Simulation summary

SevenNet-0 (machine-learned potential) gives thiogallate-type CdAl₂Se₄ (+1.6% equibiaxial strain in (001)) an elastic strain energy of 1.568 meV/atom and a mean in-plane stress σ∥ (positive = tensile) of 0.592 GPa.